germanium (space group Fd-3m) with a substitutional sulfur concentration of 1.4×10²¹ atoms/cm³ (3.12 at.%), ordered array of charge-neutral dopants, undoped r2SCAN cell parameters, dopant point group -43m by r²SCAN (remark: not checked against measurements) → avg. NN bond length at the S atom 2.533 angstrom, displacement of the S atom from its ideal lattice site 0.00 angstrom, mean radius R_1 of the replaced atom's first coordination shell in the dopant-free host 2.458 angstrom